First-principles data

Crystal & Case & Functional & Remark & Result \\
\hline
monolayer SnS on RuO2(110) & - & r2SCAN+rVV10 with HSE06 band edges & the sheet didn't stay whole; this method failed a lab check: a barrier's change between two contacts, against spectra & electron barrier 1.19 eV; hole barrier 0.948 eV \\
RuO$_{2}$ (100) (P4$_{2}$/mnm)/La$_{3}$TaO$_{7}$ (001) (Cmcm) & - & r2SCAN+rVV10 with HSE06 band edges & this method failed a lab check: a barrier's change between two metals on one substrate & electron barrier 3.22 eV; hole barrier 1.71 eV \\
N-terminated diamond (100)/Sc$_{2}$Pt interface & - & r2SCAN with HSE06 band edges & this method failed its lab check & electron barrier 3.55 eV; hole barrier 1.75 eV \\
monolayer α-In$_{2}$Se$_{3}$ (octahedral In down) contacted by ZrSiTe & - & r2SCAN+rVV10 with HSE06 band edges & this method failed a lab check: a barrier's change between two contacts, against spectra & electron barrier -0.085 eV; hole barrier 1.623 eV \\
FeNi$_{3}$ (111) (Pm$\bar{3}$m)/LiNbO$_{2}$ (0001) (P6$_{3}$/mmc) & - & r2SCAN+rVV10 with HSE06 band edges & this method failed a lab check: a barrier's change between two metals on one substrate & electron barrier 2.21 eV; hole barrier 0.15 eV \\
AlN (000$\bar{1}$)/AuPb$_{2}$ interface & - & r2SCAN with HSE06 band edges & this method failed its lab check & electron barrier 3.85 eV; hole barrier 1.76 eV \\
YIr on H-terminated diamond(111) & - & r2SCAN with HSE06 band edges & this method failed its lab check & electron barrier 3.41 eV; hole barrier 1.88 eV \\
CdS (000$\bar{1}$)/PtGe interface & - & r2SCAN with HSE06 band edges & this method failed a lab check: a barrier's change between two contacts on one III–V crystal; this method failed a lab check: a barrier's change between two nitrides or other such compounds on Si or Ge & electron barrier 0.39 eV; hole barrier 1.77 eV \\
monolayer GaSe contacted by Ru (0001) & - & r2SCAN+rVV10 with HSE06 band edges & this method failed a lab check: a barrier's change between two contacts, against spectra & electron barrier 0.904 eV; hole barrier 2.084 eV \\
P63/mmc Pt2Si3(10-10) on P21/m HfSe3(101) & - & r2SCAN+rVV10 with HSE06 band edges & this method failed a lab check: a barrier's change between two metals on one substrate & electron barrier 0.83 eV; hole barrier 0.00 eV \\
GaN (0001)/TaPd$_{2}$ interface & - & r2SCAN with HSE06 band edges & this method failed its lab check & electron barrier 0.31 eV; hole barrier 2.84 eV \\
film of P63/mmc Zr(0001) on Pnma LaCrO3(110) & - & r2SCAN+rVV10 with HSE06 band edges & this method failed a lab check: a barrier's change between two metals on one substrate & electron barrier 1.61 eV; hole barrier 2.80 eV \\
HfN (100) (Fm$\bar{3}$m)/ZrO$_{2}$ (100) (Pca2$_{1}$) & - & r2SCAN+rVV10 with HSE06 band edges & this method failed a lab check: a barrier's change between two metals on one substrate & electron barrier 0.92 eV; hole barrier 4.58 eV \\
4H-SiC/amorphous Zr$_{0.8}$Nb$_{0.2}$O$_{2.1}$ interface & - & r2SCAN with hybrid band edges & a learned potential made the glass; this method failed a lab check: barrier for electrons & electron barrier 0.04 eV \\
TaRu (101) (P4/mmm)/BaZrO$_{3}$ (100) (Pm$\bar{3}$m) & - & r2SCAN+rVV10 with HSE06 band edges & this method failed a lab check: a barrier's change between two metals on one substrate & electron barrier 0.85 eV; hole barrier 3.83 eV \\
NiSb (0001) (P6$_{3}$/mmc)/YSF (0001) (P6$_{3}$/mmc) & - & r2SCAN+rVV10 with HSE06 band edges & this method failed a lab check: a barrier's change between two metals on one substrate & electron barrier 0.79 eV; hole barrier 2.74 eV \\
monolayer h-BN contacted by Nb (100) & - & r2SCAN+rVV10 with HSE06 band edges & - & electron barrier 1.631 eV; hole barrier 3.99 eV \\
Zr2Si on AlGaN2(0001) & - & r2SCAN with HSE06 band edges & this method failed its lab check & electron barrier 0.58 eV; hole barrier 3.61 eV \\
Co dopant on the interfacial W site of the WSi$_{2}$(110)/Si(001) contact & 1.12×10¹⁴ per cm² & HSE06 hybrid DFT & another sort of site lies lower; an idealized interface; the same calculation in r2SCAN failed its lab check & electron barrier 0.81 eV; hole barrier 0.34 eV \\
TaN (100) (Fm$\bar{3}$m)/Ba$_{3}$V$_{2}$O$_{8}$ (01$\bar{1}$2) (R$\bar{3}$m) & - & r2SCAN+rVV10 with HSE06 band edges & this method failed a lab check: a barrier's change between two metals on one substrate & electron barrier 0.55 eV; hole barrier 4.79 eV \\
V$_{2}$B$_{3}$ (010) (Cmcm)/AlN (10$\bar{1}$0) (P6$_{3}$mc) & - & r2SCAN+rVV10 with HSE06 band edges & this method failed a lab check: a barrier's change between two metals on one substrate & electron barrier 2.72 eV; hole barrier 2.93 eV \\
IrSi on InAs(001) & - & r2SCAN with HSE06 band edges & this method failed a lab check: a barrier's change between two contacts on one III–V crystal; this method failed a lab check: a barrier's change between two nitrides or other such compounds on Si or Ge & electron barrier -0.72 eV; hole barrier 0.97 eV \\
AuAl2 on GaSb(001) & - & r2SCAN with HSE06 band edges & this method failed a lab check: a barrier's change between two contacts on one III–V crystal; this method failed a lab check: a barrier's change between two nitrides or other such compounds on Si or Ge & electron barrier 0.48 eV; hole barrier 0.05 eV \\
AlGaN$_{2}$ (000$\bar{1}$)/Nb$_{3}$In interface & - & r2SCAN with HSE06 band edges & this method failed its lab check & electron barrier 1.73 eV; hole barrier 2.45 eV \\
monolayer GaTe contacted by PtTe$_{2}$ & - & r2SCAN+rVV10 with HSE06 band edges & this method failed a lab check: a barrier's change between two contacts, against spectra & electron barrier 0.814 eV; hole barrier 1.308 eV \\
HfTe$_{2}$ (0001) (P$\bar{3}$m1)/TeO$_{2}$ (110) (P4$_{1}$2$_{1}$2) & - & r2SCAN+rVV10 with HSE06 band edges & this method failed a lab check: a barrier's change between two metals on one substrate & electron barrier 2.79 eV; hole barrier 1.33 eV \\
Sc5Sn3 on InAlP2(110) & - & r2SCAN with HSE06 band edges & this method failed its lab check & electron barrier 0.97 eV; hole barrier 1.26 eV \\
ZnO (0001)/WP$_{2}$ interface & - & r2SCAN with HSE06 band edges & this method failed its lab check & electron barrier 0.19 eV; hole barrier 2.30 eV \\
AlGaSb$_{2}$ (001)/Ti interface & - & r2SCAN with HSE06 band edges & this method failed a lab check: a barrier's change between two contacts on one III–V crystal; this method failed a lab check: a barrier's change between two nitrides or other such compounds on Si or Ge & electron barrier 0.38 eV; hole barrier 0.47 eV \\
CoAl (110) (Pm$\bar{3}$m)/Y$_{6}$WO$_{12}$ (11$\bar{2}$0) (R$\bar{3}$) & - & r2SCAN+rVV10 with HSE06 band edges & this method failed a lab check: a barrier's change between two metals on one substrate & electron barrier 0.76 eV; hole barrier 3.65 eV \\
Ir$_{2}$P (111) (Fm$\bar{3}$m)/HfSiO$_{4}$ (100) (I4$_{1}$/amd) & - & r2SCAN+rVV10 with HSE06 band edges & this method failed a lab check: a barrier's change between two metals on one substrate & electron barrier 3.28 eV; hole barrier 4.01 eV \\
ZnS (110)/MgCu$_{2}$ interface & - & r2SCAN with HSE06 band edges & this method failed its lab check & electron barrier 1.39 eV; hole barrier 1.97 eV \\